First-principles data

At the r2SCAN+rVV10+SOC level, Pb substituting for Ge (site 1 of 5) in Ti4GaGe7 (C2) (1 in 28) (remark: doubtful: it includes the strain energy of another functional's geometry) shows a substitution energy of 1.50 eV.

At the r2SCAN+D3(BJ) level, sulfur on the selenium site (S$_{Se}$) (site 6 of 7) in trigonal Hf$_{3}$Zr$_{2}$Se$_{7}$Te$_{3}$ (P3m1) (1 in every 21 substituted) shows a substitution energy of -0.49 eV.

According to HSE06 hybrid DFT, N substituting for O (next to 1 Lu and 2 Ta) in LuTaO4 (C2/m) (1 in 24) has a substitution energy of 5.58 eV.

According to DFT (PBEsol), Ca substituting for Sr (next to 6 Au and 12 Pd) in Sr2Pd5Au5 (Pmmm) (1 in 4) has a substitution energy of 0.18 eV.